When the (C_{B}–O_{N}) defect complex in zinc-blende BN (charge 0, atom: O with 3 B at 1.51 Å, part of the defect) is calculated with HSE06 ΔSCF on r2SCAN geometries (remark: such values missed their lab check), the O 1s core-level binding energy shift relative to substitutional O on the N site in charge state +1 is -2.19 eV. We ran PBEsol (partly with r2SCAN force constants) + T-matrix and Boltzmann transport on Y on Ga's site in alpha-Ga2O3 (R-3c) (neutral, 1e20 defects/cm³, averaged over directions) (remark: the same calculation in r2SCAN missed its lab check) and found that its reduction in lattice thermal conductivity at room temperature is 12 % and its increase in thermal resistivity at room temperature is 8.8 m K/kW. We ran LC-ωPBE-D3(BJ)/SMD//B3LYP-D4 on the aqueous cleavage of the Si-C bond of Si(OSiH3)3-CH3 (a cluster model of a low-k organosilicate) by acid hydrolysis with H3O⁺ (3 further explicit waters, etchant at 1 mol/L, direct path with no adduct) (remark: this method missed its lab check; probably too high, as the hydronium must stay beside the bond) and found that its Gibbs free energy of association of the separated reactants into the reactant complex at 25 °C is 42.7 kJ/mol, its Gibbs energy of the transition state relative to the separated reactants (Si-O forms, Si-C breaks and 3 H transfers, 25 °C) is 201.2 kJ/mol and its relative Gibbs energy of the post-reaction complex (25 °C, separated reactants as zero) is -38.4 kJ/mol. We ran ωB97M(2)//PBE0-D3(BJ) on the gas-phase reaction AsH2(OEt) → AsH2 + OEt (remark: not checked against measurements) and found that its DH_298 (bond dissociation enthalpy) is 285.5 kJ/mol. We ran optB88-vdW//rev-vdW-DF2 on CH3I adsorbed on IrAl(110) exposing both Al and Ir atoms (remark: the same calculation in rev-vdW-DF2 missed its lab check on binding energies) and found that its harmonic Gibbs free energy of adsorption at 10 Pa and 200 °C is 0.24 eV, its harmonic Gibbs free energy of adsorption at 10 Pa and 300 °C is 0.46 eV and its harmonic Gibbs free energy of adsorption at 10 Pa and 400 °C is 0.68 eV. We ran a collision-limit estimate on r2SCAN-D4//PBE0-D3(BJ) on the gas-phase reaction LaCp2(tBu) → LaCp2 + tBu (remark: not checked against measurements) and found that its upper bound on log10(k∞/s⁻¹) at 200 °C is -2.4, its upper bound on log10(k∞/s⁻¹) at 300 °C is 1.4 and its upper bound on log10(k∞/s⁻¹) at 400 °C is 4.2. When the C_{i} defect in monoclinic HfO2 (P2_1/c) (N↑ − N↓ equivalent to 0 μB at q = 0 and 1 μB at q = -1, higher-lying local minimum at q = 0) is calculated with DD-r2SCAN (remark: a lower electronic state was found; one charge is never the lowest (negative U); such values missed their lab check), the emission FWHM at 0 K for electron capture in charge state 0 is 0.56 eV. When perovskite-phase SrTiO3 with 1 zinc and 2 niobium co-substituted for titanium in every 4 formula units (lowest-energy configuration found, zero stress, space group P1, pseudocubic axes a ≤ b ≤ c, single-domain response at 0 K and constant strain) is calculated with DFT (PBEsol) (remark: the same calculation in r2SCAN+rVV10 missed its lab check; the cell is polar, so this may be a frozen ferroelectric's response; omits the quantum motion that keeps real SrTiO3 non-polar), the avg. static dielectric constant κ is 87.9, the static dielectric constant ε0 in the a direction is 145, the static permittivity in the b direction is 69.1 and the zero-frequency relative permittivity for E ∥ c is 49.8.